Within r²SCAN+rVV10, LaPdIn₅ (space group P4/mmm) is found to have a theoretical density of 8.00 g/cc, an E_compound − E_competing phases of -3 meV atom⁻¹, an energy of cohesion of 3.70 eV atom⁻¹ and a DOS at the Fermi level of 0.41 per eV per atom. Within r2SCAN, PdTlAs (space group P4/nmm) is found to have a theoretical density of 9.08 g/cc, an energy of cohesion of 3.25 eV atom⁻¹ and a DOS at the Fermi level of 0.35 per eV per atom. CaV₂O₆ (space group C2/m) was studied in r2SCAN, where its theoretical density equals 3.10 g/cc, its E_compound − E_competing phases equals -15 meV atom⁻¹ and its energy of cohesion equals 5.97 eV atom⁻¹. Within r2SCAN, BaLu₂O₄ (space group Cmcm) is found to have a theoretical density of 8.72 g/cc, an E_compound − E_competing phases of 45 meV atom⁻¹ and an energy of cohesion of 6.68 eV atom⁻¹.